compound; symmetry; theory; result
NH4GdP4O12; C2/c, No. 15; r2SCAN; "modulus of elasticity in shear 33.0 GPa; E 76.7 GPa; lateral contraction ratio ν 0.16; crystal density 3.38 g/cm^3; bulk modulus of elasticity 37.0 GPa; universal anisotropy index A^U 0.36"
B8O; Pm, No. 6; r2SCAN; "distance between the nearest boron and oxygen atoms 1.45 Å; minimum B–B interatomic distance 1.68 Å"
HgZnSeS; R3m, No. 160; r²SCAN+rVV10; "modulus of elasticity in shear 19.7 GPa; E 53.6 GPa; lateral contraction ratio ν 0.36; crystal density 6.55 g/cm^3; bulk modulus of elasticity 64.4 GPa; universal anisotropy index A^U 1.1"
Na4(O2)3; Cc, No. 9; r2SCAN; "worst-axis ρ0λ 553 ×10⁻¹⁶ Ω m²; charge-current spin polarization Pj -100 %"